{"compound": "monoclinic hafnium(IV) oxide", "system": "Fᵢ–N_O", "method": "HSE06 hybrid DFT", "remark": "N_O–F_i can rearrange into a lower defect; F_i can rearrange into a lower defect", "binding energy of the complex (N_O[−] + Fᵢ[−] → (N_O-Fᵢ)[2−], positive if bound) [eV]": -0.12}
{"compound": "wurtzite zinc monoxide", "space_group": "No. 186", "system": "V_Zn–Ga_Zn", "method": "HSE06 hybrid DFT", "binding energy of the complex (Fermi energy at the valence band edge, positive if bound) [eV]": 0.09, "binding energy of the complex (Fermi energy at mid-gap, positive if bound) [eV]": 1.06, "binding energy of the complex (Fermi energy at the conduction band edge, positive if bound) [eV]": 1.06, "binding energy of the complex (neutral defects, positive if bound) [eV]": 2.54}
{"compound": "alpha-aluminum(III) oxide", "space_group": "No. 167", "system": "Hᵢ–F_O", "method": "HSE06 hybrid DFT", "binding energy of the complex (F_O[+] + Hᵢ[+] → (F_O-Hᵢ)[2+], positive if bound) [eV]": -0.12, "binding energy of the complex (F_O[+] + Hᵢ[−] → (F_O-Hᵢ)[0], positive if bound) [eV]": 0.99, "binding energy of the complex (F_O[−] + Hᵢ[−] → (F_O-Hᵢ)[2−], positive if bound) [eV]": 0.58}
{"compound": "β-gallium sesquioxide", "system": "Oᵢ–Hᵢ", "method": "HSE06 hybrid DFT", "remark": "the host may rearrange around H_i–O_i(0)", "binding energy of the complex (neutral defects, positive if bound) [eV]": 1.39}
{"compound": "indium gallium zinc oxide", "space_group": "No. 10", "system": "N_O–F_O, modeled as an ordered alloy", "method": "HSE06 hybrid DFT", "binding energy of the complex (F_O[+] + N_O[0] → (F_O-N_O)[+], positive if bound) [eV]": 0.04, "binding energy of the complex (F_O[+] + N_O[−] → (F_O-N_O)[0], positive if bound) [eV]": 0.62}
{"compound": "hexagonal germanium(IV) oxide", "system": "Hᵢ–V_O", "method": "HSE06 hybrid DFT", "binding energy of the complex (Fermi energy at mid-gap, positive if bound) [eV]": 0.25, "binding energy of the complex (neutral defects, positive if bound) [eV]": 0.59}
{"compound": "monoclinic zirconium(IV) oxide", "system": "Ta_Zr–Si_Zr", "method": "HSE06 hybrid DFT", "remark": "some electrons of Si_Zr–Ta_Zr(-2) may be the host's own; some electrons of Si_Zr(-2) may be the host's own", "binding energy of the complex (Fermi energy at the conduction band edge, positive if bound) [eV]": 0.11}
{"compound": "alpha-quartz silicon(IV) oxide", "space_group": "No. 154", "system": "Oᵢ–As_Si", "method": "PBE0", "binding energy of the complex (As_Si[+] + Oᵢ[0] → (As_Si-Oᵢ)[+], positive if bound) [eV]": 0.09, "binding energy of the complex (As_Si[+] + Oᵢ[−] → (As_Si-Oᵢ)[0], positive if bound) [eV]": 1.96, "binding energy of the complex (As_Si[0] + Oᵢ[−] → (As_Si-Oᵢ)[−], positive if bound) [eV]": 3.54}
{"compound": "wurtzite gallium mononitride", "system": "S_N–As_N", "method": "r2SCAN meta-GGA", "binding energy of the complex (As_N[+] + S_N[+] → (As_N-S_N)[2+], positive if bound) [eV]": -0.29, "binding energy of the complex (As_N[0] + S_N[+] → (As_N-S_N)[+], positive if bound) [eV]": -0.03}
{"compound": "wurtzite aluminium nitride", "space_group": "No. 186", "system": "V_N–Zn_Al", "method": "r2SCAN meta-GGA", "binding energy of the complex (Zn_Al[0] + V_N[2+] → (Zn_Al-V_N)[2+], positive if bound) [eV]": 2.24, "binding energy of the complex (Zn_Al[−] + V_N[2+] → (Zn_Al-V_N)[+], positive if bound) [eV]": 2.07, "binding energy of the complex (Zn_Al[−] + V_N[+] → (Zn_Al-V_N)[0], positive if bound) [eV]": 1.53, "binding energy of the complex (Zn_Al[−] + V_N[0] → (Zn_Al-V_N)[−], positive if bound) [eV]": 0.90, "binding energy of the complex (Zn_Al[−] + V_N[−] → (Zn_Al-V_N)[2−], positive if bound) [eV]": 0.28}
{"compound": "diamond cubic elemental silicon", "space_group": "No. 227", "system": "Niᵢ–Ga_Si", "method": "r2SCAN meta-GGA", "binding energy of the complex (Ga_Si[−] + Niᵢ[0] → (Ga_Si-Niᵢ)[−], positive if bound) [eV]": 0.06}
{"compound": "hafnium zirconate", "space_group": "No. 7", "system": "W_Hf–Ga_Hf, modeled as an ordered alloy", "method": "HSE06 hybrid DFT", "remark": "the host may rearrange around Ga_Hf(+1); a level of Ga_Hf–W_Hf may be missing", "binding energy of the complex (Fermi level at the host's own trapped hole's level, positive if bound) [eV]": 0.18}
{"compound": "β-trisilicon tetranitride", "system": "Mg_Si–C_Si", "method": "HSE06 hybrid DFT", "remark": "some electrons of C_Si–Mg_Si(-4) may be the host's own; C_Si–Mg_Si(-4) may not be converged", "binding energy of the complex (C_Si[2−] + Mg_Si[2−] → (C_Si-Mg_Si)[4−], positive if bound) [eV]": -1.02}
{"compound": "CaF2", "space_group": "Fm-3m", "system": "vacancy of Ca next to a vacancy of Ca", "method": "r2SCAN meta-GGA", "remark": "v_Ca–v_Ca(-3) may not be converged", "binding energy of the complex (V_Ca[2−] + V_Ca[−] → (V_Ca-V_Ca)[3−], positive if bound) [eV]": -0.50}
{"compound": "hafnium(IV) silicate", "space_group": "No. 141", "system": "V_Hf–F_O", "method": "HSE06 hybrid DFT", "remark": "v_Hf(-4) may not be converged", "binding energy of the complex (Fermi energy at mid-gap, positive if bound) [eV]": 2.50}
{"compound": "rhombohedral LaAlO3", "space_group": "R-3c", "system": "N on O's site next to a vacancy of O", "method": "HSE06 hybrid DFT", "remark": "N_O–v_O(+6) may not be converged", "binding energy of the complex (N_O[4+] + V_O[2+] → (N_O-V_O)[6+], positive if bound) [eV]": -0.49}